First-principles data

Calculations on manganese at the indium position (MnIn) in zinc-blende InP (F-43m) (charge -1, spin 5/2, about Td symmetry, nucleus: P with 1 Mn at 2.48 Å and 3 In at 2.54 Å, 2.48 Å from the atom with the most spin, mean of 4 alike) with HSE06 hybrid DFT (remark: the isotropic part lacks core polarization) yield a ³¹P A-tensor principal component of least magnitude of 4.97 MHz, a ³¹P hyperfine parameter Ayy (principal value of intermediate magnitude) of 4.97 MHz and a ³¹P HFC Azz (principal value of largest magnitude) of 5.22 MHz.
With HSE06 hybrid DFT, we obtain for osmium at the gallium position (OsGa) in zinc-blende GaP (charge 0, spin 1/2, about C3v symmetry, nucleus: P with 4 Ga at 2.36 Å, 6.0 Å from the atom with the most spin, mean of 3 alike) (remark: the isotropic part lacks core polarization) a ³¹P A-tensor principal component of least magnitude of 50.5 MHz, a ³¹P hyperfine parameter Ayy (principal value of intermediate magnitude) of 51.2 MHz and a ³¹P HFC Azz (principal value of largest magnitude) of 68.9 MHz.